DFT results

ordered Ag2HgSnSe1.5S0.5Te2 [Cm] by DFT (PBEsol) => ΔH_mix relative to Ag2HgSnSe2Te2 (Fmm2) and Ag2HgSnS2Te2 (Fmm2) -0.227 meV per atom